[ωB97M-V//ωB97X-D3(BJ)] gaseous InMe(NH3), name: ammine(methyl)indium (remark: not checked against measurements; the ion is at best metastable): anion vertical detachment energy (the anion is in loosely held pieces) = 0.22 eV
[rev-vdW-DF2] Br_Al defect 4.3 Å beneath the Al/Rh-terminated (110) surface of RhAl (remark: this method missed its lab check on pure metals): substitution energy (Br taken from gaseous HBr minus ½ H2, Al returned to solid Al) = 5.84 eV